| Crystal | System | Method | Remark | Result |
|---|---|---|---|---|
| hydrogen-passivated Ge(100)-2×1 surface with one hydrogen atom on each dimer atom | etch step (*Ge)2(*GeH)GeBr + HF(g) → (*Ge)2GeBrF + *GeH2 (HF breaking the Ge-Ge dimer bond), simulation cell of 1.28 nm² | r²SCAN+rVV10 | - | zero-point energy term ΔZPE in the reaction barrier from the adsorbed state -0.08 eV; zero-point energy difference, transition state minus isolated reactants -0.03 eV; ZPE(adsorbed reactant state) − ZPE(separated reactants) 0.06 eV; ZPE correction to the reaction energy (separated reactants → product) 0.01 eV |
| interstitial H near the interface of GeO2 on Ge(110) | 1.3 Å into the amorphous GeO2 from interface 2, bonded to 1 O at charge +1, bonded to 1 O at charge -1, Fermi level at the VBM of Ge, against H2 molecules | HSE06 hybrid DFT | one site in one model; its rebonding leaves an atom further out short of a bond; the H stays a proton, with its electrons on the stack's own atoms; not checked against measurements | defect formation energy in charge state 0 0.77 eV |
| α-cristobalite SiO2(101) with 4.9 single silanols per nm² | C atom (bonded to 2 H, O and C; one of 4 alike) of intact adsorbed Zr(OEt)4, coverage 0.61 per nm² | PBEsol ΔSCF on r²SCAN+rVV10 geometries | not checked against measurements | core-level C 1s binding-energy shift (relative to C bonded to 2 H, O and C in gaseous Zr(OEt)4) -0.02 eV |
| O-vacancy defect near the Al2O3–In0.5Ga0.5As(001) (cation-terminated) interface | 2.0 Å into the amorphous Al2O3 from interface 1, the upper cation-terminated (001) face of In0.5Ga0.5As against Al2O3, total charge +2, reaction: H in the O vacancy + H on a nearby anion → the vacancy + H2 | r²SCAN + transition-state theory with a kT/h prefactor | one path at one site in one model; not checked against measurements | log₁₀ of the forward reaction rate (s⁻¹) including zero-point energy at 125 °C -4.4; log₁₀ of the forward reaction rate (s⁻¹) including zero-point energy at 400 °C 2.9; log10 of the backward rate constant in s⁻¹, including ZPE correction, at 125 °C 0.4; log10 of the backward rate constant in s⁻¹, including ZPE correction, at 400 °C 5.7 |
| bare, unpassivated (10-10) AlN | C atom (in C8H24N4Ta; bonded to 3 H and N; C-N 1.46 Å; one of 2 alike) of reacted Ta(NMe2)5 (split into C8H24N4Ta (on Al and N) and C2H6N (on Al)), adsorbate coverage of 0.59 per nm² | PBEsol ΔSCF on r²SCAN+rVV10 geometries | its lab check passed, but had no case like this; other products may be lower | C 1s binding energy (referenced to the vacuum level of the adsorbate-free surface, calibrated to one measured line) 292.05 eV |
| slab model of the monoclinic Hf0.5Zr0.5O2 (110) surface (P21/c, free-standing, 8 cation layers) | Hf/Zr in alternate layers, double-sided adsorption, 3 HF per side, cell area 38 Å² | one-shot HSE06 on r²SCAN+rVV10 orbitals and geometries | not checked against measurements; sensitive to the arrangement of H; the k-mesh can miss a band edge | ionisation energy I measured to the upper of the slab's two vacuum levels 8.83 eV; depth of the valence band maximum below the lower of the two surface vacuum levels 8.71 eV; electron affinity (EA) at the higher-vacuum-level face 3.14 eV; EA (lower-vacuum-level face) 3.02 eV; calculated band gap E_g (counting any surface states) 5.69 eV |
| isolated Mn adatom on strained Mo(110) (in-plane ε_xx = ε_yy = −3%) | - | r²SCAN+rVV10 | this method missed its lab check on metal adatoms | adsorption energy relative to the free atom (negative = bound) -3.317 eV |
| interstitial H near the pseudomorphic In0.5Ga0.5As/InP(001) interface | d = 7.0 Å from interface 1 into InP, 1 P bond(s) for q = +1, 1 In bond(s) for q = -1 | HSE06 hybrid DFT | one site in one model; one charge is only metastable; its depth differs with its charge; this method missed its lab check | +1/0 CTL relative to the In0.5Ga0.5As VBM 1.15 eV; (+1/0) charge transition level below the CBM of In0.5Ga0.5As -0.64 eV; +1/0 CTL relative to the InP VBM 1.61 eV; (+1/0) charge transition level below the CBM of InP -0.29 eV; +1/-1 CTL relative to the In0.5Ga0.5As VBM 0.84 eV; (+1/-1) charge transition level below the CBM of In0.5Ga0.5As -0.32 eV |
| intermediate of the gas-phase reaction RuCp2 + Si(OH)(OSiH3)3 → RuCp(OH) + Si(OSiH3)3(cyclo[CHCHCHCHCH]) | singlet, with both the old and the new bonds; second reactant: a molecular model of a lone silanol; surface modeled: silica | PBE0-D3(BJ)//ωB97X-D3(BJ) | not checked against measurements | enthalpy at 298 K with respect to the infinitely separated reactants 190.1 kJ/mol |
| hydroxylated monoclinic HfO2(-111), with 2.3 terminal OH and 2.3 bridging OH per nm² | reaction O-H* + GaMe3 → O-GaMe2* + CH4 (first ligand exchange), in-plane supercell area of 1.31 nm² | transition-state theory on RPBE//r²SCAN+rVV10 | r2SCAN+rVV10 missed its lab check on barriers; other bonds change too | base-10 logarithm of the forward reaction rate (s⁻¹ per vacant site) for the gaseous reactant at 1 Torr and 200 °C -6.7; base-10 logarithm of the forward reaction rate (s⁻¹ per vacant site) for the gaseous reactant at 1 Torr and 300 °C -5.5; base-10 logarithm of the forward reaction rate (s⁻¹ per vacant site) for the gaseous reactant at 1 Torr and 400 °C -4.6 |
| rutile tin dioxide | Sn-site W (W_Sn), charge +1, spin 1/2, about D2h symmetry, nucleus: O with 3 Sn at 2.06 to 2.08 Å, 3.8 Å from the atom with the most spin, mean of 4 alike | HSE06 hybrid DFT | sensitive to the k-mesh | principal component of A(¹⁷O) with the smallest absolute value -6.11 MHz; ¹⁷O principal hyperfine coupling constant (middle by magnitude) -6.41 MHz; ¹⁷O HFC principal value A_ii (greatest in magnitude) -9.89 MHz; core-polarisation term of the isotropic ¹⁷O HFCC 0.86 MHz |
| Si vacancy with added H near the interface of SiO2 on 4H-SiC(11-20) | d = 2.3 Å into 4H-SiC from interface 1 | HSE06 hybrid DFT | one site in one model; the passivant doesn't stay bonded at the defect; the defect moves or rebonds away from this site; its rebonding leaves an atom further out short of a bond; its depth differs with its charge | net spin moment, q = +2 1 μ_B; distance from the H atom to its nearest bonded neighbor, O, in the +2 charge state 0.961 Å; IAO charge on the hydrogen atom (q = +2) 0.42 e; maximum on-site spin moment from Hirshfeld partitioning, on C, charge state +2 0.61 μ_B |
| reactant-side complex on the gas-phase abstraction pathway from IrH(PF3)4 + H to Ir(PF3)4 + H2 | doublet spin state | ωB97M-V//ωB97X-D3(BJ) | not checked against measurements; strong spin-orbit coupling is left out | enthalpy at 298 K with respect to the infinitely separated reactants 0.5 kJ/mol |
| RuO2/o-Hf0.5Zr0.5O2/RuO2 stack in short circuit ((001)-oriented Pca2_1 film, O-terminated (100) electrodes) | 8 cation planes thick, ordered alloy, rutile RuO2 strained to fit the film, abrupt single-domain model, polarization counted from cubic fluorite, with 1/2 N added for each outermost cation at its top interface, polarized away from the top interface | PBEsol on r²SCAN+rVV10 geometries | not checked against measurements; an energy is sensitive to spin; the reference film became distorted at an interface; includes any change in the interface's reconstruction | formation energy with respect to the stoichiometric interface and N2 at 0 K, without corrections 2.15 eV per N added |
| Ge at the coincidence interface of Ru(0001) with Ta-terminated WC-type TaN(0001) | one solute atom per 1.01 nm², matched at 16:13 surface cells, rotated by 13.9°, TaN strained by 2.2% and 2.2% | RPBE | not checked against measurements; an idealized interface, with no sites tried inside the TaN | solute binding energy at the most stable site relative to a substitutional site in bulk Ru, negative if bound -0.59 eV |
| the reaction Ni(iPr-amd)* + H* → Ni* + HiPr-amd* on Al-terminated Ni2Al3(10-11) | HiPr-amd: N,N'-diisopropylacetamidine, iPr-amd: N,N'-diisopropylacetamidinate | harmonic transition-state theory on r²SCAN+rVV10//rev-vdW-DF2 | the same calculation in rev-vdW-DF2 missed its lab check on barriers | log10 of the forward rate coefficient in s⁻¹ per surface site at 200 °C, for unit coverages of the reactants -7.2; log10 of the forward rate coefficient in s⁻¹ per surface site at 300 °C, for unit coverages of the reactants -3.7; log10 of the forward rate coefficient in s⁻¹ per surface site at 400 °C, for unit coverages of the reactants -1.2; log10 k_b (s⁻¹ per site, unit coverages) at 300 °C 4.0 |